Formula & Space group & System & Theory & Remark & Isotropic ¹⁷⁷Hf hyperfine coupling a [MHz] & Axial ¹⁷⁷Hf hyperfine coupling b (A∥ = a + 2b) [MHz] \\
\hline
monoclinic HfO2 & P21/c & Si on Hf's site next to interstitial H, charge 0, spin 1/2, about C1 symmetry, nucleus: Hf with 7 O at 2.04 to 2.24 Å, 3.37 Å from the atom with the most spin & r2SCAN on HSE06 geometries & this charge is never the stable one; the isotropic part lacks core polarization & 11.6 & 0.83 \\